the reaction SiHOC(CH3)(CHC(CH3)(O))* → acac* + SiH* on Ru(10-15), acac: acetylacetonate | harmonic transition-state theory on rev-vdW-DF2 (remark: this method missed its lab check on barriers; the saddle has no imaginary mode on a rigid slab; a lower path, on which other bonds change too, may exist; the barrier may be far too high, as the path may not begin at the reactant's lowest pose; the saddle is mainly another motion than the bond's breaking) | log10 kb (s⁻¹ per site, unit coverages) at 300 °C: -3.0
reaction Si2H6* + Br* → SiH3SiH2* + HBr* on Si-terminated C54-TiSi2(111) precovered with 8.8 Br per nm², 1.36 nm² cell | harmonic transition-state theory on rev-vdW-DF2 (remark: this method missed its lab check on clean surfaces' barriers; the surface itself rearranges; an adsorbed state may be short-lived; the layer rearranges into a higher form than its reference, and a lower one may exist; the layer has a lower arrangement that the search missed; the barrier may be too high, as the path starts above the reactants' lowest state; the layer rearranges into a lower form than its reference; the search may have missed a lower arrangement of the layer; may include a further rebuilding of the surface; the layer is metastable) | log10 kb (s⁻¹ per site, unit coverages) at 300 °C: 5.5
surface reaction WOCl4* + H* → WOCl3* + HCl* on the Si-terminated (112) surface of tetragonal WSi2 | harmonic transition-state theory on RPBE//rev-vdW-DF2 (remark: the surface itself rearranges; the saddle is only one stage's, and another may be higher; a lower path, on which other bonds change too, may exist; the barrier may be far too high, as the path may not begin at the reactant's lowest pose; DFT didn't follow the whole path) | log10 kb (s⁻¹ per site, unit coverages) at 300 °C: 1.6
the reaction Al(N(CH3)2)2(acac)* → Al(N(CH3)2)(acac)* + N(CH3)2* on Al/Ir-terminated IrAl(110), acac: acetylacetonate | harmonic transition-state theory on RPBE//rev-vdW-DF2 | log10 kb (s⁻¹ per site, unit coverages) at 300 °C: -4.3 | log10 of the fraction of gas-phase collisions with the surface that lead to reaction at 300 °C: -17.8